Simulation summary

When a neutral In-site vacancy in a sheet of NbInO3 (cell size N_atoms = 30) is calculated with HSE06 (remark: doubtful), the theoretical widest gap near the Fermi level is 1.659 eV.